First-principles data

When a neutral Al vacancy (5-fold site) in BaAl4 (I4/mmm) (under +1.5% of biaxial strain in the (001) plane, 25-atom cell, Al-rich) is calculated with revPBE+D3(BJ) (remark: doubtful: it includes the strain energy of another functional's geometry), the defect formation energy is 1.38 eV. When a neutral missing Ge atom (v_Ge) in ordered SrNiSi0.5Ge0.5 (Pmm2) (supercell size: 24 atoms, reference: pure elements) is calculated with SevenNet-0 (machine-learned potential), the defect formation energy is 2.00 eV. When a neutral Ti vacancy in Ti2HfCN2 (I4/mmm) (30-atom cell, from the pure elements) is calculated with GGA-PBEsol, the defect formation energy is 4.16 eV. When a neutral missing Te atom (v_Te) in MoTiSe2Te2 (P-6m2) (supercell size: 24 atoms, reference: pure elements) is calculated with LDA (remark: doubtful: it includes the strain energy of another functional's geometry), the defect formation energy is 1.49 eV. When a neutral C interstitial in C14 ZrAl2 (P63/mmc) (36-atom cell, Al-rich) is calculated with PET-MAD-S 1.6 (machine-learned potential), the defect formation energy is 1.79 eV. When a neutral missing Se atom (v_Se) (next to 2 Bi and 4 Sb) in BiSb3Se3Te3 (P1) (supercell size: 30 atoms, reference: pure elements) is calculated with PBE+D3(BJ), the defect formation energy is 2.03 eV. We ran GGA-PBE on a neutral Mg vacancy in MgZnO2 (R-3m) (under -1.6% of biaxial strain in the (0001) plane ({111} on the underlying cubic axes), 28-atom cell, from the pure elements) and found that its defect formation energy is 6.94 eV. We ran MS2 on a neutral missing As atom (v_As) (site 1 of 4) in Ga3PAs2 (P3m1) (supercell size: 36 atoms, reference: pure elements) (remark: doubtful: it includes the strain energy of another functional's geometry) and found that its defect formation energy is 3.53 eV.